Within rev-vdW-DF2, the reaction SiH4* + F* → SiH3* + HF* on Rh(111) precovered with 11.9 F per nm² (1.01 nm² cell) (remark: not checked against measurements; it may split as it lands; an adsorbed state may be short-lived) is found to have a reaction energy relative to isolated adsorbed species, without coadsorbate interactions of -1.75 eV.

Within rev-vdW-DF2//r2SCAN+rVV10, the reaction O-AlEt(OH)* + H2O → O-Al(OH)2* + C2H6 (co-reactant's ligand exchange; following O-H* + AlEt3 → O-AlEt2* + C2H6 and then O-AlEt2* + H2O → O-AlEt(OH)* + C2H6; the grafted Al is bonded to one O and one OH of the surface) on (101) face of α-cristobalite (SiO2) bearing 4.9 single silanols (≡Si–OH) per square nanometre (in-plane supercell area of 1.63 nm²) (remark: not checked against measurements) is found to have a ΔE from infinitely separated reactants to infinitely separated products of -1.43 eV, a ΔE (separated reactants → adsorbed products, before desorption) of -1.68 eV and a gaseous product desorption energy of 0.25 eV.

The reaction Ge2H5* → GeH2* + GeH3* (decomposition of an adsorbed fragment; the group's GeH3 moves to a surface Ge atom that is three or more bonds from its site, and its Ge atom bonds to a surface Ge atom that is bonded to its site) at the two atoms of one dimer (Ge-Ge2H5 and Ge-H) on otherwise clean silicon (001)-(2×1) surface whose top atomic layer is germanium (A = 2.36 nm² per surface cell) was studied in HSE06-D3(BJ)//r2SCAN+rVV10 (remark: not checked against measurements; the reference surface relaxed to a lower form), where its ΔE_r to the product at the lowest-energy site found equals -0.39 eV.

The reaction Si-Si + HBr → Si-Br + H-Si of one molecule with one Si-Si bond in amorphous SiOₓ with x = 1.75 (modelled as Si40O70) (lowest found in a search over such bonds) was studied in PBE0-D3(BJ) on r2SCAN+rVV10 geometries (remark: the same calculation in r2SCAN+rVV10 missed its lab check on reaction energies; the glass is a bond-switching model), where its ΔE_r with respect to the isolated gas molecule and the empty glass host (exothermic if < 0) equals -0.87 eV.

Within r2SCAN+rVV10//rev-vdW-DF2, the reaction Ni(Me-amd)2* → Ni(Me-amd)* + Me-amd* on Ni(111) (Me-amd: N,N'-dimethylacetamidinate) (remark: this method puts whole depositions too far uphill) is found to have a reaction energy relative to isolated adsorbed species, without coadsorbate interactions of 0.03 eV.

The reaction Sn-O + CH3OH → Sn-OCH3 + H-O of one molecule with one Sn-O bond in amorphous phase of SnO2 (at a typical 2.28 Å bond making Sn–O–Sn angles of 100° and 136°, target Sn bonded to 6 O, leaving O to 3 Sn) was studied in r2SCAN on r2SCAN+rVV10 geometries (remark: the same calculation in r2SCAN+rVV10 missed its lab check on reaction energies; a learned potential made the glass; other bonds change too; the search is unsure in glasses with a metal; the molecule falls apart with no barrier), where its ΔE_r with respect to the isolated gas molecule and the empty glass host (exothermic if < 0) equals 3.94 eV.

Within rev-vdW-DF2, the reaction SiCl2F2* → SiClF2* + Cl* on Si/Ti-terminated Ti5Si3(0001) (remark: not checked against measurements; the program warned about an electronic state) is found to have a reaction energy relative to isolated adsorbed species, without coadsorbate interactions of -1.84 eV.

Within r2SCAN+rVV10//rev-vdW-DF2, CCCC(C)O* → CCCCC* + O* on Al/Cu-terminated θ-CuAl2(101) (remark: not checked against measurements; the surface itself rearranges) is found to have a reaction energy relative to isolated adsorbed species, without coadsorbate interactions of -0.97 eV.

Within rev-vdW-DF2//r2SCAN+rVV10, the reaction O-H* + SiCl4 → O-SiCl3* + HCl (first ligand exchange) on hydroxylated wurtzite ZnO(0001), with 5.6 bridging OH per nm² (1.08 nm² cell) (remark: not checked against measurements; other bonds change too; the polar slab has an unscreened field) is found to have a ΔE from infinitely separated reactants to infinitely separated products of -0.93 eV.

the reaction Co(acac)* → Co(CH3C(O)CC(CH3)O)* + H* on Co/Si-terminated CoSi2(110) (acac: acetylacetonate) was studied in RPBE//rev-vdW-DF2 (remark: this method puts whole depositions too far uphill), where its reaction energy relative to isolated adsorbed species, without coadsorbate interactions equals -0.14 eV.

the reaction Al(CH3)2Cl* + NiCl2* → Al(CH3)2Cl2* + NiCl* on Al-terminated NiAl(100) was studied in rev-vdW-DF2 (remark: this method puts whole depositions too far uphill), where its reaction energy relative to isolated adsorbed species, without coadsorbate interactions equals 0.36 eV.

Within rev-vdW-DF2//r2SCAN+rVV10, the reaction Cl* + H* → HCl(g) (recombinative desorption) at two bonded surface atoms (Ga-Cl and P-H) on otherwise clean GaP(110) surface (in-plane supercell area of 1.25 nm²) (remark: not checked against measurements) is found to have a ΔE_rxn (to separated products) of 1.44 eV, a reaction energy to the adsorbed products, before desorption of 1.13 eV and a gaseous product desorption energy of 0.31 eV.

the reaction Zr(C2H5)Br3* → Zr(C2H4)Br3* + H* on Al-terminated D023-ZrAl3(110) was studied in r2SCAN+rVV10//rev-vdW-DF2 (remark: this method puts whole depositions too far uphill), where its reaction energy relative to isolated adsorbed species, without coadsorbate interactions equals -0.04 eV.

the surface reaction Si3H8(ads) → SiH3SiH2(ads) + SiH3(ads) on Co/Si-terminated CoSi(100) with preadsorbed Si at a coverage of 13.7 nm⁻² (in-plane cell area 1.17 nm²) was studied in RPBE//rev-vdW-DF2 (remark: not checked against measurements), where its reaction energy relative to isolated adsorbed species, without coadsorbate interactions equals -1.55 eV.

Within r2SCAN+rVV10, the etch step (*Ge)(*GeH)2Ge• + ClF3(g) → (*Ge)(*GeH)2GeF + ClF2(g) (the dangling bond taking F from ClF3) on H/Ge(110) at a coverage of one H on every top-layer Ge atom (simulation cell of 1.36 nm²) (remark: not checked against measurements; other bonds change too) is found to have an energy of the adsorbed products relative to the separated reactants of -4.82 eV.

Within r2SCAN+rVV10//rev-vdW-DF2, surface decomposition of SiBrCl2* to SiBrCl* + Cl* on the Si termination of Mo5Si3(110) (remark: not checked against measurements) is found to have a reaction energy relative to isolated adsorbed species, without coadsorbate interactions of -0.89 eV.